Simulation summary

With WC, we obtain for Pb2Cd2SSe3 (Cm) (at 1.5 GPa) a direction-averaged hole mass m_h (harmonic mean) of 0.436 m₀. Calculations on AuBSe2 (No. 122) with DFT (PBEsol) (remark: doubtful: two programs disagree under PBEsol) yield a direction-averaged hole mass m_h (harmonic mean) of 0.505 m₀. With BEEF-vdW, we obtain for CaSn2Te3 (P-3m1) (-2% biaxial strain in the (0001) plane) a direction-averaged hole mass m_h (harmonic mean) of 0.148 m₀, an energy relative to the unstrained structure of 5.154 meV/atom and an average in-plane normal stress (+ tensile, − compressive) of -1.210 GPa. Calculations on YScO4 (yttrium scandium oxide) (No. 8) (+1% biaxial strain in the (001) plane, other dimensions held) with rSCAN yield a direction-averaged hole mass m_h (harmonic mean) of 1.957 m₀. Calculations on an atomically thin sheet of SnMoS4 (tin molybdenum sulfide) (+3.2% biaxial strain in its plane) with DFT (PBEsol) (remark: doubtful: the gap is so narrow that the bands may be inverted) yield a direction-averaged hole mass m_h (harmonic mean) of 0.812 m₀. Calculations on C22H2F10O2S3 (No. 2) with MS1 yield a direction-averaged hole mass m_h (harmonic mean) of 6.781 m₀. With LAK, we obtain for Ba3In4O9 (R32) (remark: doubtful) a direction-averaged hole mass m_h (harmonic mean) of 1.638 m₀. Calculations on PbFCl-type LaSF (+0.5% biaxial strain in the (001) plane) with DFT-LDA yield a direction-averaged hole mass m_h (harmonic mean) of 1.107 m₀, an energy relative to the unstrained structure of 0.482 meV/atom and an average in-plane normal stress (+ tensile, − compressive) of 0.819 GPa. With r2SCAN meta-GGA, we obtain for MgZn4S2Se3 (No. 160) a direction-averaged hole mass m_h (harmonic mean) of 0.387 m₀. With r2SCAN meta-GGA, we obtain for Tl4CdHgSi2S8 (No. 111) a direction-averaged hole mass m_h (harmonic mean) of 0.865 m₀ and a median of the energy distribution of optical transitions of 5.302 eV. Calculations on Ca2SnO4 (calcium tin oxide) (No. 55) (-1.5% biaxial strain in the (010) plane) with DFT (PBEsol) (remark: doubtful) yield a direction-averaged hole mass m_h (harmonic mean) of 3.803 m₀. With r2SCAN meta-GGA, we obtain for TlMgSbBr6 (No. 149) (at 2 GPa) a direction-averaged hole mass m_h (harmonic mean) of 1.630 m₀. With DFT-LDA, we obtain for C10H8N2 (No. 14) (at 1.5 GPa) (remark: doubtful) a direction-averaged hole mass m_h (harmonic mean) of 3.267 m₀. Calculations on C4H4I2 (No. 2) with DFT-LDA (remark: doubtful) yield a direction-averaged hole mass m_h (harmonic mean) of 2.889 m₀. With DFT (PBEsol), we obtain for InAl2As3 (indium aluminum arsenide) (No. 44) (+2% uniaxial strain along [001]) a direction-averaged hole mass m_h (harmonic mean) of 0.161 m₀, an energy relative to the unstrained structure of 1.941 meV/atom and a uniaxial stress (tension positive) of 1.303 GPa. Calculations on Ga2Al3PAs4 (No. 44) with r2SCAN meta-GGA yield a direction-averaged hole mass m_h (harmonic mean) of 0.232 m₀. Calculations on Hf2GeSiO8 (No. 10) with TPSS yield a direction-averaged hole mass m_h (harmonic mean) of 1.683 m₀. With DFT-LDA, we obtain for ZrP2O6H2 (P-3m1) (+1.6% biaxial strain in the (0001) plane, other dimensions held) (remark: doubtful) a direction-averaged hole mass m_h (harmonic mean) of 1.955 m₀. Calculations on Ba2LaTaO6 (barium lanthanum tantalum oxide) (No. 148) (+1.5% uniaxial strain along [1-100]) with DFT (PBEsol) (remark: doubtful) yield a direction-averaged hole mass m_h (harmonic mean) of 1.445 m₀. Calculations on C12H36Cl12O6S6Tc3 (No. 2) with BEEF-vdW (remark: doubtful) yield a direction-averaged hole mass m_h (harmonic mean) of 6.443 m₀. Calculations on CO2 (P42/mnm) (at 1.5 GPa) with r²SCAN+D3(BJ) (remark: doubtful: two programs disagree under rVV10) yield a direction-averaged hole mass m_h (harmonic mean) of 2.518 m₀. With DFT (PBEsol), we obtain for Ba2CaF6 (barium calcium fluoride) (No. 139) (remark: doubtful) a direction-averaged hole mass m_h (harmonic mean) of 6.541 m₀. With DFT (PBEsol), we obtain for CsHgAs3O6 (No. 146) a direction-averaged hole mass m_h (harmonic mean) of 0.926 m₀. Calculations on Mg2AuInS4 (magnesium gold indium sulfide) (No. 121) (+3% biaxial strain in the (001) plane) with DFT (PBEsol) (remark: doubtful) yield a direction-averaged hole mass m_h (harmonic mean) of 2.650 m₀. Calculations on AlBNP (No. 12) (at 15 GPa) with rev-vdW-DF2 yield a direction-averaged hole mass m_h (harmonic mean) of 0.505 m₀. Calculations on AuAlSiSe4 (No. 82) with DFT (PBEsol) yield a direction-averaged hole mass m_h (harmonic mean) of 1.097 m₀, a Voigt–Reuss–Hill shear modulus of 22.89 GPa, a Young's modulus (Voigt–Reuss–Hill average) of 58.24 GPa, an elastic stiffness c11 of 60.83 GPa and an elastic stiffness c12 of 30.83 GPa. With rev-vdW-DF2, we obtain for K2O (potassium oxide) (No. 166) (remark: doubtful) a direction-averaged hole mass m_h (harmonic mean) of 6.986 m₀. Calculations on LaTiNO2 (No. 24) (+3% biaxial strain in the (001) plane) with r²SCAN+rVV10 yield a direction-averaged hole mass m_h (harmonic mean) of 1.051 m₀, an energy relative to the unstrained structure of 25.97 meV/atom and an average in-plane normal stress (+ tensile, − compressive) of 11.12 GPa. Calculations on ZnY2SiN4 (I-42m) with MS0 yield a direction-averaged hole mass m_h (harmonic mean) of 1.594 m₀. Calculations on Ga3InAlN5 (gallium indium aluminum nitride) (No. 160) with revTPSS (remark: doubtful) yield a direction-averaged hole mass m_h (harmonic mean) of 0.702 m₀. With r2SCAN meta-GGA, we obtain for Cd4Te3Se (P-43m) (-1.6% biaxial strain in the (001) plane) a direction-averaged hole mass m_h (harmonic mean) of 0.207 m₀, an energy relative to the unstrained structure of 2.473 meV/atom and an average in-plane normal stress (+ tensile, − compressive) of -0.682 GPa. Calculations on In2Ga3P5 (indium gallium phosphide) (No. 8) (+2.4% uniaxial strain along [010], other dimensions held) with r2SCAN meta-GGA yield a direction-averaged hole mass m_h (harmonic mean) of 0.231 m₀, an energy relative to the unstrained structure of 5.558 meV/atom and a uniaxial stress (tension positive) of 3.344 GPa.